{"formula": "α-quartz silica", "case": "pair made of an O vacancy and substitutional F on the O site (V(O)–F(O)), charge 0, spin 1/2, about C1 symmetry, nucleus: O with 2 Si at 1.61 to 1.62 Å, 3.41 Å from the atom with the most spin", "xc": "DD-PBE0 on HSE06 geometries", "isotropic part of the ¹⁷O hyperfine tensor [MHz]": -32.0, "A_dip(¹⁷O) (A∥ = A_iso + 2A_dip) [MHz]": -2.38, "¹⁷O quadrupole coupling constant [MHz]": -5.50, "N↑ − N↓ in the atom's Voronoi cell [electrons]": 0.018}
{"formula": "m-hafnia", "case": "O vacancy (V(O)), charge +1, spin 1/2, on the O site with 3 Hf at a mean 2.08 Å, about C1 symmetry, nucleus: O with 4 Hf at 2.11 to 2.31 Å, 4.41 Å from the atom with the most spin", "xc": "r²SCAN on HSE06 geometries", "remark": "in a test radical the isotropic part was over 25% off the all-electron value", "isotropic part of the ¹⁷O hyperfine tensor [MHz]": -16.0, "A_dip(¹⁷O) (A∥ = A_iso + 2A_dip) [MHz]": -4.64}